Simulation summary

According to HSE06 hybrid DFT, the (S_C–V_C) defect complex in 4H-carborundum (in its lowest form at each charge) (remark: a charge isn't stable at this strain; not checked against measurements) has a change in formation energy at +2% biaxial strain in the (001) plane (charge +1, Fermi level at the valence band top) of -48 meV.
According to HSE06 hybrid DFT, the (Cd_Ga–S_N) defect complex in wurtzite gallium(III) nitride (#186) (in its lowest form at each charge) (remark: it may have changed its form; not checked against measurements) has a change in formation energy at +2% biaxial strain in the (001) plane (charge +1, Fermi level at the valence band top) of -716 meV.